Calculated properties

formula	symmetry	theory	result
SmTbEr2N4	P2/m	r2SCAN meta-GGA	distance between the nearest erbium and nitrogen atoms 2.42 angstrom; distance between the nearest terbium and nitrogen atoms 2.47 angstrom; distance between the nearest samarium and nitrogen atoms 2.49 angstrom
Y2GeCl2	R-3m	r2SCAN+rVV10	distance between the nearest yttrium and chlorine atoms 2.81 angstrom; distance between the nearest yttrium and germanium atoms 2.85 angstrom